Q: What does PBEsol ΔSCF on HSE06 geometries give for a Si atom (bonded to 1 O at 1.61 Å, 1 S at 2.12 Å and 2 Si at 2.29 to 2.30 Å; bonded to the added S; 2.7 Å into the Si from the interface) at a regular Si-Si bond with added S (charge 0; 1.5 Å into the Si from the interface) in a stack of Si(001)–SiO₂ interface model 3 (remark: atoms' shifts narrowly missed their lab check; one small model of the interface; the frozen core made Si's shifts 12% too large in test molecules)?
A: The silicon 2p core-electron binding energy relative to its average inside the Si with the defect absent is 0.96 eV, the Si 2p initial-state shift with respect to the average binding energy in the interior of the silicon without the defect is 0.52 eV and the screening contribution to the Si 2p binding-energy shift with respect to the average inside the silicon without the defect is 0.44 eV.